[evGW0] ordered Sn0.875Ge1.125O3 in #146: calculated band gap = 4.44 eV